{"formula": "Sn₂Zn₂Cu₄SeS₇", "sg": "P1", "case": "close pair", "xc": "DFT-HSE06", "minimum Se–Se separation [Å]": 3.753}
{"formula": "Ta₂Al₂Mg₄SeN₇", "sg": "Cm", "case": "close pair", "xc": "DFT-r2SCAN", "minimum Se–Se separation [Å]": 3.167}
{"formula": "Ir₄SeO₇", "sg": "P1", "case": "middle pair", "xc": "DFT-r2SCAN", "minimum Se–Se separation [Å]": 2.956}
{"formula": "Sb₁₂Se₂Te₂₁", "sg": "P1", "case": "far pair", "xc": "rVV10", "minimum Se–Se separation [Å]": 5.896}
{"formula": "Ru₄SeCl₉Br₂", "sg": "Pmm2", "case": "far pair", "xc": "r²SCAN+D3(BJ)", "minimum Se–Se separation [Å]": 5.678}
{"formula": "Cs₈SeCl₅Br₂", "sg": "Imma", "case": "middle pair", "xc": "DFT-HSE06", "minimum Se–Se separation [Å]": 7.169}